N12 gives a neutral Sc vacancy (next to 2 C and 1 N) in Sc8C3N in R-3m (24-atom cell) a density of states within about 0.4 eV of the Fermi level of 0.779 states/eV per atom.
HSE06 gives a Sn-for-P substitution in hexagonal Cu3P (substitution level 1/6) a density of states within about 0.4 eV of the Fermi level of 0.124 states/eV per atom.